DFT results

Crystal, Symmetry, Functional, Result
C12H12N2, P-1, r2SCAN+rVV10, hole effective mass m_h* at 7° from [001] 4.4 m₀; effective mass of holes in a direction inclined at 13° to [1−10] 27 m₀
EuY4S5, R-3m, DFT (r2SCAN), magnetic moment 0.0 Bohr magnetons per atom